HfO₂ (amorphous) contacted on both sides by TiN(001), Hf atom (bonded to 7 O at 2.08 to 2.83 Å; 2.3 Å from the defect's centre; 3.0 Å into the amorphous HfO2 from the electrode's outer plane) at an O vacancy (4.3 Å into the amorphous HfO2 from the electrode's outer plane) in a stack
functional: r²SCAN ΔSCF
remark: atoms' shifts narrowly missed their lab check; one small model of the interface; the stack has a lower, rebuilt form; a final state screened by an electron from the metal, up to 1 eV under the poorly screened one; the oxide's binding energies are probably too high
difference of the Hf 4f binding energy from that of gaseous HfF4 (the solid's counted from the Fermi level, and the gas's from the vacuum level): -8.13 eV